Computed values

Task: estimate the ωB97X-D3(BJ) result for gaseous GeH2Br2⁻ (doublet, anion of: dibromogermane).
Answer: net Hirshfeld charge on the Ge atom 0.06 e, charge on each hydrogen atom by Hirshfeld partitioning -0.10 e, charge on each bromine atom by Hirshfeld partitioning -0.43 e, unpaired spin population on germanium from Hirshfeld analysis 0.54, Hirshfeld spin population on each H atom 0.04 and Hirshfeld spin population on each Br atom 0.19

Task: estimate the ωB97X-D3(BJ) result for gaseous GeFBr⁺ (doublet, cation of: bromofluorogermylene).
Answer: net Hirshfeld charge on the Ge atom 0.86 e, net Hirshfeld charge on the F atom -0.11 e, net Hirshfeld charge on the Br atom 0.25 e, unpaired spin population on germanium from Hirshfeld analysis 0.55, unpaired spin population on fluorine from Hirshfeld analysis 0.11 and unpaired spin population on bromine from Hirshfeld analysis 0.34

Task: estimate the ωB97X-D3(BJ) result for gaseous GeH2Et⁺ (singlet, cation of: ethyldihydridogermanium).
Answer: net Hirshfeld charge on the Ge atom 0.77 e, net Hirshfeld charge on each monatomic H ligand of the central Ge 0.03 e and net Hirshfeld charge on the Et ligand 0.18 e

Q: What does ωB97X-D3(BJ) give for gaseous GeH3(OSiMe3) (name: (trimethylsiloxy)germane)?
A: The net Hirshfeld charge on the Ge atom is 0.39 e, the net Hirshfeld charge on each monatomic H ligand of the central Ge is -0.06 e and the Hirshfeld charge on the trimethylsiloxo ligand is -0.21 e.

Q: What does ωB97X-D3(BJ) give for gaseous GeO(OH)⁺ (singlet, cation of: hydroxooxogermanium)?
A: The net Hirshfeld charge on the Ge atom is 1.11 e, the Hirshfeld charge on the terminal O atom bonded to the central Ge is -0.21 e and the Hirshfeld (stockholder) charge of coordinated OH is 0.10 e.

Q: What does ωB97X-D3(BJ) give for gaseous GeBr3 (name: tribromogermyl radical)?
A: The net Hirshfeld charge on the Ge atom is 0.30 e, the charge on each bromine atom by Hirshfeld partitioning is -0.10 e, the unpaired spin population on germanium from Hirshfeld analysis is 0.54 and the Hirshfeld spin population on each Br atom is 0.15.

Task: estimate the ωB97X-D3(BJ) result for gaseous GeMe2F⁺ (singlet, cation of: fluorodimethylgermanium).
Answer: net Hirshfeld charge on the Ge atom 0.83 e, stockholder (Hirshfeld) charge on each methyl ligand 0.16 e and net Hirshfeld charge on the F atom -0.16 e

Q: What does ωB97X-D3(BJ) give for gaseous GeCl2(PMe3)⁺ (doublet, cation of: dichloro(trimethylphosphine)germanium)?
A: The net Hirshfeld charge on the Ge atom is 0.37 e, the charge on each chlorine atom by Hirshfeld partitioning is -0.06 e, the Hirshfeld charge on the trimethylphosphine ligand is 0.76 e, the unpaired spin population on germanium from Hirshfeld analysis is 0.60, the Hirshfeld spin population on each Cl atom is 0.12 and the Hirshfeld spin density on the trimethylphosphine ligand is 0.16.